Computed values

tetragonal BaSr₂PbSb₂O [#107]
functional: DFT-HSE06
remark: doubtful: the cell and its end members may not have kept one structure
enthalpy of mixing ΔH_mix from the I4mm end members BaSr₃Sb₂O and BaPb₃Sb₂O: -34.76 meV/atom